DFT results

RbK2MoO4 (Fmm2); r2SCAN+U; distance to the next valence band of its spin: 2.78 eV
UNp2O6 (Immm); r2SCAN; distance to the next valence band of its spin: 0.00 eV
BaCaMnTe3 (Cmcm); r2SCAN+rVV10; distance to the next valence band of its spin: 0.00 eV
Rb2TcBr5F (I4mm); r2SCAN+rVV10; distance to the next valence band of its spin: 0.01 eV